substitutional S on Ge or Si sites at the Si0.75Ge0.25/Si(001) interface, 1.69 x 10^14 cm^-2
functional: DFT (r2SCAN)
remark: the alloy is an ordered stand-in
relative energy E_rel on an interior Si lattice site (main interface site taken as zero): 0.06 eV
energy change on moving the solute from the main interface site to a substitutional site in the 6th Si atomic layer: 0.06 eV
relative energy (Si site in the 3rd Si atomic layer vs. main interface site): 0.05 eV
relative energy (Si site in the 2nd Si atomic layer vs. main interface site): 0.05 eV
ΔE vs. main interface site (Si site, atomic layer 1 of Si): 0.11 eV
impurity energy on the Si sublattice in the first atomic plane of Si0.75Ge0.25, referenced to the principal interfacial site: 0.05 eV

Fd-3m ZrW2(110)/Pnma NdRhO3(100) stack
functional: r2SCAN+rVV10 with HSE06 band edges
remark: this method failed a lab check: a barrier's change between two metals on one substrate; 4f levels left out
barrier height ΦBn: 1.07 eV
barrier height ΦBp: 1.19 eV

BeCu/4H-SiC(000-1) Schottky junction
functional: DFT (r2SCAN)
interface energy: 2.02 J m⁻²

Fm-3m lead selenide (110) on a C222_1 barium metaniobate (010) substrate
functional: r2SCAN+rVV10
W_sep: 0.61 J m⁻²
shortest distance across the interface: 2.36 angstrom
interfacial dipole: 0.07 eV

F-43m SiC(111)A on F-43m GaN(111)B, fit 4
functional: hybrid DFT (HSE06)
remark: not checked against measurements
valence band offset (SiC relative to GaN): 1.29 eV
conduction band offset (SiC relative to GaN): 0.48 eV
experiment: the interface of GaN with SiC: valence band offset 0.48 eV (in size, (0001) face, type II, capacitance-voltage); the interface of SiC with GaN: conduction band offset 0.62 eV (in size, on 6H-SiC, type-II)

tin/cadmium sulfide (10-10) Schottky junction
functional: r2SCAN with HSE06 band edges
remark: this method failed a lab check: a barrier's change between two contacts on one III–V crystal; this method failed a lab check: a barrier's change between two nitrides or other such compounds on Si or Ge
barrier height ΦBn: -0.06 eV
barrier height ΦBp: 2.22 eV

Os(0001) on ZrO2(001) (baddeleyite structure)
functional: r2SCAN+rVV10
interfacial distance: 1.86 angstrom

Pm-3m SrTl(110) on a Pbcn rhodium(III) oxide (001) substrate
functional: r2SCAN+rVV10
shortest distance across the interface: 2.23 angstrom
interfacial dipole: -2.71 eV

RuSr on top of a-Al2O3
functional: r2SCAN with HSE06 band edges
remark: a learned potential made the glass; doubtful
barrier height ΦBp: 5.148 eV

Fm-3m nickel disilicide (110) on a Pm-3m lanthanum aluminate (110) substrate
functional: r2SCAN+rVV10
shortest distance across the interface: 1.69 angstrom
interfacial dipole: 0.87 eV

P3_221 silica(10-10) on a 1L-MoS2 substrate
functional: r2SCAN+rVV10
remark: an idealized interface; this method failed its lab check
clamped-ion inverse interface capacitance: 5.2 m²/F
clamped-ion EOT penalty: 1.8 angstrom

Cr(110) on NaF(001) (rock salt structure)
functional: r2SCAN+rVV10 with HSE06 band edges
barrier height ΦBn: 3.03 eV